PBEsol predicts that Ni_Ag in intermetallic LiPd4AgAl2 (R-3m) (1 in 4) has an energy of substitution of -0.1 eV.
PET-OMAD-S (machine-learned potential) gives Ga substituting for Pb in La4Pb3 (I-43d) (1 in 12) an energy of substitution of 0.1 eV.
MACE-MPA-0 (machine-learned potential) predicts that O substituting for N (site 1 of 3) in Hf3CN2 (P2/m) (1 in 8) has an energy of substitution of -1.4 eV.
PET-MAD-S 1.6 (machine-learned potential) predicts that N substituting for C in Ti3AlC (R-3m) (1 in 7) has an energy of substitution of -1.9 eV.